DFT results

Formula	Case	Functional	Remark	Average O 1s XPS binding-energy shift (initial-state approximation, referenced to the same atoms without the defect) [eV]
InGaZnO4 (amorphous, low density, 5.53 g/cm³)	10 O atoms (those within 4 Å of the defect) at an O vacancy (charge +2; the missing O was bonded to 3 In and 1 Ga; nearest metals In at 1.7 Å, Ga at 2.5 Å, In at 2.5 Å, In at 2.6 Å and Zn at 3.0 Å)	DFT-r2SCAN	not checked against measurements; a learned potential made the glass; includes a lasting rearrangement of the glass; without the cell's charged background, about 0.2 eV higher per unit of positive charge	0.10